Simulation summary

At the DFT-LDA level, perovskite-phase BaTiO3 with Sr occupying 1 of the Ba sites and Hf occupying 1 of the Ti sites in 8 formula units (a single unstressed quasi-random cell) (remark: not checked against measurements) shows an E − 0.875 E(perovskite BaTiO3) − 0.125 E(perovskite SrHfO3) of 7.0 meV per formula unit.